Simulation summary

hydroxylated (010) surface of β-Ga2O3 with terminal and bridging OH densities of 5.8 and 5.8 nm⁻² respectively, band of the O-H stretch of weakly hydrogen-bonded OH bonded to Ga (2 modes per cell), cell area 1.4 nm² | r2SCAN+rVV10 (remark: noisy force constants) | k_∥ (Cartesian, interatomic, along the bond) 47.9 eV/Å²
AlN(10-10) surface with each top-layer Al capped by one NH2 and each top-layer N by one H, band of the antisymmetric C-H stretch of CH3 bonded to N (the higher in wavenumber of 2 such; 3 modes per cell) at the reacting site after the step N-H* + Hf(NMe2)4 → N-Hf(NMe2)3* + HNMe2, cell area 0.9 nm² | r2SCAN+rVV10 (remark: noisy force constants; the product may have lower forms) | k_∥ (Cartesian, interatomic, along the bond) 28.4 eV/Å²